DFT results

1. hydroxylated monoclinic HfO2(001), with 7.6 bridging OH per nm², Hf atom (in Cl2Hf; bonded to 2 Cl, and to 3 O of the surface) of the adsorbed product of the step O-H* + O-HfCl3* → (O)2HfCl2* + HCl (earlier: HfCl4 binds at O-H and loses Cl as HCl), coverage 0.95 per nm²: r²SCAN ΔSCF on r²SCAN+rVV10 geometries (remark: its lab check passed, but had no case like this; the product may have lower forms; less sure for a transition metal in a compound) Hf 4f7/2 BE shift from the substrate signal 0.24 eV, Hf 4f7/2 XPS shift due to initial-state effects, measured from the substrate's own peak -0.02 eV, final-state contribution to the Hf 4f7/2 core-level shift relative to the substrate peak 0.26 eV